Computed values

DD-r²SCANH gives N substituting for O (site 1 of 3) in SrCaAl4O8 (space group Imm2, No. 44) (1 out of 24) a calculated HOMO-LUMO gap of 5.450 eV, a total spin moment ms of the cell of 1 μB and a maximum atom-resolved spin moment of 0.663 μB. RS-DDH gives a neutral P-on-S antisite in CaPS3 (space group R-3) (40-atom cell) a calculated HOMO-LUMO gap of 1.954 eV, a total spin moment ms of the cell of 1 μB and a maximum atom-resolved spin moment of 0.337 μB. r²SCAN predicts that vanadium substituting for Al in ZnAl2O4 spinel (1 out of 8) has a calculated HOMO-LUMO gap of 0.900 eV. HSE06 gives Pb substituting for Si (next to 3 Ge and 1 Sn) in Sn5Ge4Si3 (space group P3m1) (1 in 9) a calculated HOMO-LUMO gap of 0.000 eV. PBEsol gives Ga7PAs4Sb2 (space group Imm2, No. 44) (remark: doubtful: it relaxed to a cell whose proportions differ from the given one's by over 8%) a calculated HOMO-LUMO gap of 0.094 eV. r²SCAN gives a neutral Ga antisite on the In site (site 2 of 2) in In2GaAs3 (space group P21, No. 4) (24-atom host supercell) a calculated HOMO-LUMO gap of 0.179 eV. WC gives Fe substituting for Si in SrTiSi2O7 (space group Cmcm, No. 63) (1 out of 8) a calculated HOMO-LUMO gap of 0.526 eV. HSE06 gives Mn substituting for Ru in MgLa4Ru (space group F-43m) (1 in 4) (remark: doubtful: the moment doesn't fit the electron count, so bands are partly filled on this k-mesh) a calculated HOMO-LUMO gap of 0.000 eV, a total spin moment ms of the cell of 2 μB and a maximum atom-resolved spin moment of 4.330 μB. BEEF-vdW gives Mn2CoAl (space group F-43m) (remark: doubtful: the moment doesn't fit the electron count, so bands are partly filled on this k-mesh) a calculated HOMO-LUMO gap of 0.000 eV. PBEsol predicts that V substituting for Si (site 1 of 2) in SiO2 (space group C2/c) (16.7% V) has a calculated HOMO-LUMO gap of 0.133 eV. LDA predicts that In5P2As2Sb (space group Cm, No. 8) has a calculated HOMO-LUMO gap of 0.068 eV. rev-vdW-DF2 gives In3Ga5TeSe7 (space group P3m1, No. 156) a calculated HOMO-LUMO gap of 0.000 eV. HSE06 gives Fe substituting for Cu in CuSiO3 (space group Pmma, No. 51) (1 out of 8) (remark: not the ground state) a calculated HOMO-LUMO gap of 2.108 eV, a total spin moment ms of the cell of 11 μB and a maximum atom-resolved spin moment of 3.520 μB. WC gives Cu substituting for Pb in galena (PbS) (25% Cu doping) a calculated HOMO-LUMO gap of 0.000 eV. PBEsol gives In7P6Sb (space group P1, No. 1) a calculated HOMO-LUMO gap of 0.051 eV. PBEsol+D3 gives Bi substituting for Sn (site 4 of 7) in MgSn7O8 (space group I4mm, No. 107) (1 out of 14) a calculated HOMO-LUMO gap of 0.000 eV.